First-principles data

Compound & Symmetry & System & Functional & Remark & Result \\
\hline
rock salt AlN with Be on 16.7% of the cation sites and Hf on 16.7% of the cation sites & - & stress-free, one quasi-random Al32Be8Hf8N48 cell & LDA & the same calculation in HSE06 missed its lab check & theoretical VBM–CBM gap (counting any defect levels) 1.9 eV \\
Cd-doped wurtzite ZnO with Cd on 25% of cation sites & - & (0001) film, -2% biaxial strain, one Zn$_{36}$Cd$_{12}$O$_{48}$ SQS & r2SCAN+rVV10 & not checked against measurements & κ$_⊥$ (static, perpendicular to c, fixed strain) 9.53; low-frequency dielectric constant for E ∥ c, clamped cell 10.18 \\
gaseous Mo(iPrCp)⁺ & - & rearranged, cation of: (isopropylcyclopentadienyl)molybdenum & ωB97M-V//ωB97X-D3(BJ) & - & multiplicity of the most stable spin state 3 \\
elementary step Ni(CO)$_2$* + * → Ni(CO)* + CO* on Ni(111) & - & - & rev-vdW-DF2 & - & Ni–O distance in the transition state, breaking bond 3.23 angstrom; imaginary frequency of the transition state (magnitude, rigid slab) 39 cm⁻¹; net adsorbate charge at the transition state from Bader analysis -0.60 e; ZPE difference between transition state and initial state 0.00 eV \\
AlN(10-10), with one NH2 on each top Al and one H on each top N, after replacing 2.2 NH2 per nm² by Cl & - & surface unit cell of 0.93 nm² & r2SCAN+rVV10 & - & shift of the vacuum level from the unmodified surface, relative to the potential deep in the slab 0.88 eV \\
HfCo2Si2 & I4/mmm & - & RPBE & - & unit-cell edge length a 3.7563 angstrom; c-axis lattice parameter 9.6753 angstrom \\
As + Hg system (two neutral atoms in free space) & - & pair potential normalized to the Coulomb repulsion of the bare nuclei, lowest electronic state obtained & scalar-relativistic r2SCAN & not checked against measurements & ratio of the interatomic potential to the unscreened nuclear Coulomb repulsion at 0.8 Å 0.0120; ratio of the interatomic potential to the unscreened nuclear Coulomb repulsion at 0.9 Å 0.00838; ratio of the interatomic potential to the unscreened nuclear Coulomb repulsion at 1 Å 0.00582; ratio of the interatomic potential to the unscreened nuclear Coulomb repulsion at 1.1 Å 0.00400; ratio of the interatomic potential to the unscreened nuclear Coulomb repulsion at 1.2 Å 0.00276; ratio of the interatomic potential to the unscreened nuclear Coulomb repulsion at 1.3 Å 0.00191 \\
e + ZrCl(OH)$_2$ → OH + ZrCl(OH)+ + 2e (dissociative ionization, gas phase) & - & - & r2SCAN-D4//ωB97X-D3(BJ) & not checked against measurements & thermochemical onset at 0 K 12.25 eV \\
4H-SiC(000-1), with one H on each top C atom & - & band of the bend of CH bonded to three Si (mixed with the antisymmetric Si-C stretch of CH bonded to three Si; 11 modes per cell), 1.0 nm² cell & PBEsol & not checked against measurements & infrared intensity I$_⊥$ (per cell, field perpendicular to the surface plane) 0.0 km/mol \\
the reaction Rh(acac)3* + H* → Rh(acac)2* + Hacac* on Rh(111) & - & Hacac: acetylacetone (enol), acac: acetylacetonate & rev-vdW-DF2 & this method missed its lab check; only an estimate, as no saddle converged & barrier height from the separately adsorbed reactants 1.58 eV \\
Ga-doped wurtzite Al$_{0.67}$Sc$_{0.33}$N with Ga on 8.33% of cation sites & - & (0001) film, -3% epitaxial strain, one Al$_{28}$Sc$_{16}$Ga$_4$N$_{48}$ SQS supercell, single-domain state & r2SCAN & not checked against measurements & e$_{33}$ 1.34 C m⁻²; e$_{31}$ -0.75 C m⁻²; e$_{15}$ -0.47 C m⁻²; e$_{31}$,f -1.37 C m⁻² \\
AlBr$_2$I(a) → AlBr$_2$(a) + I(a) on Al$_3$Sc(111)-Al/Sc & - & - & rev-vdW-DF2 & the saddle has no imaginary mode on a rigid slab & Al–I distance in the transition state, breaking bond 2.97 angstrom; net adsorbate charge at the transition state from Bader analysis -0.92 e; ZPE difference between transition state and initial state -0.01 eV \\
RuO adsorbate on RuAl(100), Al-terminated & - & - & optB88-vdW//rev-vdW-DF2 & the same calculation in rev-vdW-DF2 missed its lab check & formation energy referenced to solid Ru and gas-phase H$_2$O and H$_2$ 0.58 eV \\
amorphous In-Ga-Zn oxide (In:Ga:Zn = 10:1:1) & - & 19 O atoms (those within 4 Å of the defect) at an O vacancy holding one H (charge -1; as H on metal; the missing O was bonded to 3 In and 1 Zn; nearest metals In at 1.7 Å, In at 2.0 Å, In at 2.3 Å, In at 3.5 Å and In at 3.9 Å) & r2SCAN & not checked against measurements; a learned potential made the glass; it may ionize in a larger cell; metals trap two of the electrons, and in HSE06 such forms are almost never as stable as charge +1; without the cell's charged background, about 0.2 eV higher per unit of positive charge & initial-state contribution to the mean oxygen 1s binding-energy shift from the same atoms in the absence of the defect -0.01 eV \\
antipolar orthorhombic (Pbca) ZrO2 with Mg on 3.12% of the cation sites and compensating vacancies on 1.56% of the O sites & - & clamped to the polar phase's (001) plane at +3% biaxial strain, in its own lowest orientation, one quasi-random Zr31MgO63 cell & HSE06 on r2SCAN+rVV10 geometries & not checked against measurements & theoretical VBM–CBM gap (counting any defect levels) 5.2 eV \\
clean (100) surface of TiN & - & reaction [C6H6N]* + Ru(EtCp)2 → EtCp* + [C6H6N]Ru(EtCp) (Ru(EtCp)2 = bis(ethylcyclopentadienyl)ruthenium) at a full inhibitor layer of aniline (bound by aniline → C6H6N* + ½ H2; 4.5 per nm²), 1.78 nm² periodic slab, gas held at 10 Pa & transition-state theory on r2SCAN+rVV10 & not checked against measurements; from a constrained structure, not a true saddle; with estimated vibrations & log₁₀ of the Arrhenius prefactor for the surface reaction starting from the adsorbed state, in s⁻¹, at 250 °C 13.5; log10 of the forward rate constant from the adsorbed state (s⁻¹) at 250 °C -51.2 \\
TaAs & I4$_1$md, No. 109 & self-supporting film (orientation (100), thickness 1.21 nm), conduction along [010] at 300 K, 7 atomic planes thick & RPBE on rescaled r2SCAN geometries & not checked against measurements; functionals differ widely on its moments & ballistic conductance per unit width G/W 2.94 G₀/nm; specific ballistic conductance G$_b$/A 0.187 ×10¹⁵ S/m²; specific ballistic conductance (G/A) divided by its bulk value 4.62; conductivity relative to bulk at the same constant relaxation time 2.37; relative contribution of the majority spin channel to the total ballistic conductance 51 % \\
amorphous HfO$_2$ with 6.7 OH/nm² & - & (cyclopentadienyl)tris(dimethylamido)hafnium adsorbed on a full inhibitor layer of benzenethiol (bound by PhSH + OH* → C6H5S* + H2O; 4.2 per nm²), less one molecule per cell,, 1.19 nm² periodic slab, gas held at 10 Pa & transition-state theory on HSE06-D3(BJ)//r2SCAN+rVV10 & not checked against measurements; one patch of a glass that a learned potential made; with estimated vibrations & base-10 logarithm of the equilibrium fractional coverage of the intact adsorbate at 250 °C, without reactions -6.8 \\
amorphous In-Ga-Zn oxide (In:Ga:Zn = 1:3:2) & - & Zn atom (bonded to 4 O; 3.52 Å from the defect) at interstitial H (charge -1; as H on metal; nearest metals Zn at 1.9 Å, In at 1.9 Å, Ga at 2.6 Å, In at 2.8 Å and Zn at 2.8 Å) & HSE06 on r2SCAN geometries & such values missed their lab check; a learned potential made the glass; usually not the lowest form at this charge; includes a lasting rearrangement of the glass & electric quadrupole interaction constant C_Q(⁶⁷Zn) 18.0 MHz \\
Si(100)-(2×1) with coadsorbed OH and H (one pair per dimer, all OH along one edge of the dimer row) & - & band of the Si-O stretch of OH bonded to Si (one mode per cell) at the reacting site before the step O-H* + SiMe3(NMe2) → O-SiMe3* + HNMe2, 1.2 nm² supercell & PBEsol & not checked against measurements & infrared intensity I$_⊥$ (per cell, field perpendicular to the surface plane) 65 km/mol \\
rutile-structured TiO$_2$ with Ti-site co-substitution of 2 In and 2 Sb per 8-f.u. supercell & - & lowest arrangement found, stress-free, space group Cmmm, the ideal rutile cell's axes a ≤ b & LDA & not checked against measurements & lattice parameter along the a axis 4.646 angstrom; lattice constant b 4.646 angstrom; c-axis lattice constant 3.060 angstrom; V/f.u. 33.03 Å3; maximum deviation of the cell angles from 90° 0.4 ° \\
La atom dissolved interstitially in amorphous Ta$_4$N$_5$ & - & atom relaxed after insertion at the largest voids, unweighted mean over sites & RPBE on r2SCAN geometries & the same calculation in r2SCAN missed its lab check; a learned potential made the glass; other atoms move most in some hops; the glass settled further at some sites; single hops understate the barrier to diffusion & migration barrier of the lowest-energy single hop, relative to its starting site 1.96 eV; solution energy at the transition state of the lowest-barrier hop (bulk La reference) 1.24 eV \\
the aqueous cleavage of the Si-N bond of Si(NH2)2F-NHSiH3 (a cluster model of silicon nitride) by acid hydrolysis with H3O⁺ & - & 2 further explicit waters, etchant at 1 mol/L, associative path & ωB97M-V/SMD//B3LYP-D4 & this method missed its lab check; probably overstates the barrier, as another protonated group would leave first; another path, with a much lower barrier, may be taken instead; ωB97M-V's Si-N barriers are far below those from measured etch rates & gas-phase ΔE$_{el}$ part of the activation Gibbs energy at 25 °C 59.4 kJ/mol; implicit-solvent correction to the activation free energy at 25 °C -11.7 kJ/mol; ΔZPVE term in ΔG‡ (25 °C) -10.0 kJ/mol; ΔH‡_thermal (25 °C, excl. ZPE) -6.2 kJ/mol; ΔG‡ − ΔH‡ at 25 °C (entropic term, −TΔS‡) 13.6 kJ/mol \\
clean Si$_{0.5}$Ge$_{0.5}$(001)-(2×1) strained to Si (−2.0%) & - & reaction SiH3CH3(g) → SiH2CH3* + H* (dissociative adsorption) at the two atoms of one dimer (bare Si and bare Si), surface cell area 2.36 nm² & RPBE//r2SCAN+rVV10 & r2SCAN+rVV10 missed its lab check on barriers; one random arrangement of the alloy & E$_a$ (relative to the adsorbed state) 0.38 eV; transition-state energy relative to the separated reactants 0.42 eV; reverse activation barrier E$_a$(rev) 1.90 eV; maximum uphill energy along the reaction pathway, from any state to any later one 0.42 eV \\